| compound | system | theory | remark | segregation energy at the most favorable site relative to the corresponding bulk RuAl site, negative if segregating [eV] |
|---|---|---|---|---|
| RuAl (CsCl-type) Σ9[1-10](221) STGB with Al on Ru sites | 1.25 solute atoms per nm² | GGA-PBEsol | not checked against measurements | -0.91 |